* PdZn3 in I4/mmm, No. 139, (100) surface plane, 5.5 Å film: LDA work function 4.64 eV
* SrPdSb in P-6m2, No. 187, (11-20) surface plane, 11.3 Å film: HSE06 work function 3.96 eV
* ordered RbSr0.5Ca0.5As in P-4m2, No. 115, arsenic-site silicon, 1 in 8: HSE06 computed widest gap near the Fermi level 0.842 eV, computed gap between filled and empty levels 0.842 eV, net spin moment of the cell 1 μB
* UFeSi in Pnma, No. 62, (010) surface plane, 7.7 Å film: HSE06 (remark: doubtful: it includes the strain energy of another functional's geometry) surface energy 1.57 J/m2
* Mg5Se4Te in I-4m2, (100) surface, 6.4 Å film: PET-MAD-S 1.6 (machine-learned potential) surface energy 0.53 J/m2
* Mg4Zn3 in P63/m: MACE-MPA-0 (machine-learned potential) lowest optical phonon at the zone centre (negative if imaginary) 52.05 cm⁻¹
* KFeF3 in Pm-3m, Sr substituting for K, 1 in 8: PBEsol substitution energy -0.88 eV
* ordered In0.5Ga0.5P0.5Sb0.5 in Pmm2, No. 25: sX-LDA computed band gap 0.17 eV
* Cd7Se5Te2 in R3m, No. 160: r2SCAN computed widest gap near the Fermi level 0.528 eV, computed gap between filled and empty levels 0.528 eV
* MnRhCoGa in F-43m: HSE06 (remark: doubtful: it includes the strain energy of another functional's geometry) formation energy -0.51 eV/atom
* Ge2N2O in Cm, No. 8, germanium-site zinc, 1 in 12: LDA (remark: doubtful: it includes the strain energy of another functional's geometry) substitution energy 4.70 eV
* MoSn2O6 in P42/mnm, No. 136, (001) surface plane, 19.4 Å film: HISS largest spin moment on one atom 1.305 μB
* ordered RbCl0.8I0.2 in C2/m, No. 12, (100) surface plane, 13.7 Å film: r2SCAN mean distance to the nearest neighbour 3.249 Å, distance between the film's outermost nuclei 12.54 Å, shortest distance between two atoms 3.088 Å
* K2ZnPo2 in Ibam, No. 72, neutral zinc monovacancy, 30-atom cell, from the pure elements: r2SCAN formation energy 2.03 eV
* CaC6 in R-3m, No. 166, calcium-site zirconium, 1 in 8: vdW-DF2 (remark: doubtful: it includes the strain energy of another functional's geometry) substitution energy 1.63 eV
* LaYRu4 in F-43m: N12 density of states within about 0.4 eV of the Fermi level 1.393 states/eV per atom